{"compound": "1T-titanium(IV) selenide", "space_group": "P-3m1", "method": "PBE+D3(BJ)", "ρλ along the c-axis [10⁻¹⁶ Ω m²]": 52.47}
{"compound": "MoZr2C2N", "space_group": "P3m1", "method": "DFT-PBEsol", "ρλ along the c-axis [10⁻¹⁶ Ω m²]": 24.62}
{"compound": "HfMoVC2", "space_group": "R3m", "method": "DFT-PBEsol", "ρλ along the c-axis [10⁻¹⁶ Ω m²]": 18.12}
{"compound": "Hf2TiN3", "space_group": "I4/mmm", "method": "DFT-PBEsol", "ρλ along the c-axis [10⁻¹⁶ Ω m²]": 17.48}
{"compound": "Ru4Ir", "space_group": "I4/mmm", "method": "DFT-PBE", "ρλ along the c-axis [10⁻¹⁶ Ω m²]": 5.414}
{"compound": "TaCuCoAl", "space_group": "P4mm", "method": "DFT-PBEsol", "remark": "doubtful", "ρλ along the c-axis [10⁻¹⁶ Ω m²]": 28.30}
{"compound": "CuIr", "space_group": "P-6m2", "method": "DFT-PBEsol", "ρλ along the c-axis [10⁻¹⁶ Ω m²]": 7.497, "Poisson's ratio ν_H in the Hill approximation": 0.338, "longitudinal wave speed c_L in a polycrystal [km/s]": 4.931, "speed of sound (shear waves, polycrystal) [km/s]": 2.442, "Θ_D (elastic) [K]": 346.6}
{"compound": "IrCuAl4", "space_group": "I422", "method": "DFT-PBE", "ρλ along the c-axis [10⁻¹⁶ Ω m²]": 15.61}